First-principles data

Task: estimate the GGA-PBEsol result for tetragonal Zr3Fe2Au intermetallic [P4/mmm, #123].
Answer: bulk modulus 159 GPa

Task: estimate the PET-OMat-S (machine-learned potential) result for orthorhombic ordered Cd0.6Zn0.4Se0.4Te0.6 [Imm2, #44].
Answer: bulk modulus 41 GPa

Task: estimate the EAM (force field) result for orthorhombic Mg4Co intermetallic [Ibam, #72] (remark: doubtful: it relaxed to a cell whose proportions differ from the given one's by over 8%).
Answer: bulk modulus 44 GPa

Task: estimate the PET-OMat-S (machine-learned potential) result for Hf2PtSi2 [C2/m] (on the lattice of Hf2NiSi2).
Answer: bulk modulus 234 GPa

Task: estimate the r²SCAN result for BaScSiF [P4/nmm].
Answer: bulk modulus 44 GPa

Task: estimate the PET-OMat-S (machine-learned potential) result for monoclinic Al1 Co3 Ge2 Mo2 W1 [Pm, #6].
Answer: bulk modulus 199 GPa

Task: estimate the EAM (force field) result for orthorhombic Fe3PtPdNi7 intermetallic [Pmmm, #47].
Answer: bulk modulus 162 GPa

Q: What does SevenNet-l3i5 (machine-learned potential) give for tetragonal Nb2Mo5 intermetallic [I4/mmm, #139]?
A: The bulk modulus is 220 GPa.